Computed values

With RPBE//rev-vdW-DF2, we obtain for TaB (Cmcm) (remark: not checked against measurements) a harmonic enthalpy of formation at 298 K of -0.823 eV/atom.

Calculations on MoOCl4 adsorbed on amorphous MoO3 with 4.1 OH per nm² (a model of molybdenum's native oxide) (1.46 nm² cell) with ωB97M-V//r²SCAN+rVV10 (remark: not checked against measurements; one patch of a glass that a learned potential made) yield a molecular adsorption energy (negative if bound) of -0.88 eV.

Calculations on an In atom (neighbours O at 2.07, 2.08, 2.16 and 2.17 Å; nearest metal Zn at 3.09 Å; 1.92 Å from the defect) at an O vacancy (charge +1; the missing O was bonded to 2 In and 1 Ga; nearest metals Ga at 1.9 Å, In at 1.9 Å, In at 2.5 Å, Zn at 3.2 Å and In at 3.5 Å) in a-InGaZnO4 (low density, 5.53 g/cc) with LAK on r²SCAN geometries (remark: not checked against measurements; a learned potential made the glass; the isotropic part lacks core polarization; this form is never the stable one in HSE06) yield an isotropic ¹¹⁵In hyperfine coupling of 845 MHz, a principal ¹¹⁵In hyperfine value (smallest in size) of 786 MHz, a principal ¹¹⁵In hyperfine value (middle in size) of 790 MHz and a principal ¹¹⁵In hyperfine value (largest in size) of 959 MHz.

Calculations on La on Hf's site next to a vacancy of O in monoclinic HfO2 (P21/c) (charge -2, spin 1/2, on the O site with 3 Hf at a mean 2.08 Å, about C1 symmetry, nucleus: O with 3 Hf at 2.05 to 2.10 Å, 3.7 Å from the atom with the most spin) with DD-PBE0 on HSE06 geometries yield an isotropic ¹⁷O hyperfine coupling a of -20.7 MHz, an axial ¹⁷O hyperfine coupling b (A∥ = a + 2b) of -3.95 MHz, a quadrupole coupling eQVzz/h of ¹⁷O of 1.01 MHz and a net spin on the atom (in its Voronoi cell) of 0.057 electrons.

With RPBE//r²SCAN+rVV10, we obtain for the reaction 1/2 H2(g) → H(surface) on Si(110):H with one H on every top-layer Si atom, plus 3.2 adsorbed H per nm² (1.25 nm² surface cell) (remark: r2SCAN+rVV10 missed its lab check on metals; a rebuilt layer, which a real surface needn't reach) a mean reaction energy (from zero up to this coverage) of 0.17 eV and a mean reaction energy (from 1.6 per nm² up to this coverage) of 0.07 eV.

With one-shot HSE06 on r²SCAN+rVV10 orbitals and geometries, we obtain for an unsupported (100) nanosheet comprising 8 cationic layers of t-Hf0.5Zr0.5O2 (P42/nmc) (indexed with a = 3.6 Å, b = 3.6 Å, c = 5.2 Å, alternating Hf/Zr layers, coverage of 3 H2O per 37 Å² surface cell on each side) (remark: this method missed its lab check; it may have no barrier to the lower form; some molecules are loosely bound and turn easily; sensitive to the arrangement of H; only metastable; the k-mesh can miss a band edge) an ionisation energy (from the bulk band edge, mean of both faces) of 7.34 eV.

With rev-vdW-DF2, we obtain for the reaction TaCp(CO)4(g) + Si2Cl6(g) + 11/2 H2(g) → TaSi2(s) + 5/2 C2H4(g) + 4 CO(g) + 6 HCl(g) (remark: this method missed its lab check, putting depositions too far uphill) an electronic reaction energy of 6.87 eV, a reaction free energy with each gas at 1 bar (200 °C) of 3.06 eV, a reaction free energy with each gas at 1 bar (300 °C) of 2.24 eV and a reaction free energy with each gas at 1 bar (400 °C) of 1.45 eV.

With GGA-PBEsol, we obtain for rutile TiO2 with 1 Sn for Ti in 8 formula units ((110) film clamped to the lattice of IrO2, space group P1) (remark: not checked against measurements) a lowest zone-center optical phonon (24-atom cell, no LO-TO splitting) of 38 cm-1 and a highest zone-center optical phonon (24-atom cell, no LO-TO splitting) of 807 cm-1.